Task: estimate the r²SCAN result for Cr3Fe2O12 in P21/c (remark: not the ground state).
Answer: mean distance between the chromium site and the 4 closest atoms 1.640 angstrom